Calculated properties

Ca2 Hg1 Sn1 in #225 by r2SCAN meta-GGA -> 11 component of the elastic stiffness tensor in Voigt notation 83.3 GPa, 12 component of the elastic stiffness tensor in Voigt notation 18.0 GPa, 44 component of the elastic stiffness tensor in Voigt notation 30.2 GPa